Computed values

Zn$_3$InScO$_6$ (R3m, no. 160)
functional: r²SCAN
hole mass (harmonic mean over directions): 1.129 m_e

Ga$_2$SeTe$_2$, nanosheet
functional: PET-OMAD-S (machine-learned potential)
remark: without LO-TO splitting
top optical phonon: 187 cm⁻¹